First-principles data

| crystal | space group | functional | formation energy from the elements [eV per atom] |
|---|---|---|---|
| LiCd2CrF8 | Cmmm, #65 | r2SCAN+U | -2.8 |
| Dion–Jacobson layered perovskite RbLaNb2O7 | P4/mmm, #123 | r²SCAN | -3.1 |
| Pd5Pt6Zn | Immm, #71 | r²SCAN | -0.1 |
| YbRuRhGe2 | I-4m2, #119 | r²SCAN | -0.8 |
| La4SnSe2S | Imma | r2SCAN+rVV10 | -2.0 |
| CuOsO4 | P2/c | r²SCAN | -1.0 |
| Hf6AuAl2 | P-62m, #189 | r²SCAN | -0.4 |
| ScPtGaSi | Amm2, #38 | r²SCAN | -0.9 |
| Ti3WMo2B4 | Amm2, #38 | r²SCAN | -0.7 |
| Y2ScRh4Ge3 | P-4m2, #115 | r²SCAN | -1.0 |
| Cr2CoB2 | Immm, #71 | r²SCAN | -0.3 |
| Y2Ni4GeSi3 | P-4m2, #115 | r²SCAN | -0.8 |